Computed values

At the r2SCAN level, NaCaAsO4 (Cmcm, no. 63) shows a ΔHf of -2.28 eV/atom.
At the r2SCAN+rVV10 level, bismuth indate (Pna21, no. 33) shows a ΔHf of -1.61 eV/atom.
At the r2SCAN+rVV10 level, the (111) surface of YPd3S4 (Pm-3n) shows a γ_surf of 1.04 J m-2.
According to r2SCAN+U, alpha-AgVO3 (C2/c) has a ΔHf of -1.73 eV/atom.
According to LDA, a (011)-oriented surface of Ba3O (Cmme, no. 67) has a γ_surf of 0.28 J m-2.
At the r2SCAN, against HSE06's band edges level, Y replacing Ti (YTi) in Ba7SrTi8O24 (I4mm, no. 107) shows an acceptor charge transition level referenced to the VBM of 0.38 eV and a deepest defect energy level (above the VBM or below the CBM, whichever is closer) of 0.38 eV.
At the r2SCAN with spin-orbit coupling level, PbYCuS3 (Pnma) shows a Rashba contribution to the spin texture at the conduction band edge (r2SCAN) of 0.00 % and a valley splitting energy at the top of the valence band with the r2SCAN meta-GGA of 0.000 meV.
At the r2SCAN level, YPt2Ge (Pnma) shows a crystal density of 12.56 g/cm³, a signed distance to the hull of all other phases (positive above) of -18 meV per atom, a cohesive energy of the solid of 5.93 eV/atom and a N(EF) of 0.32 per eV per atom.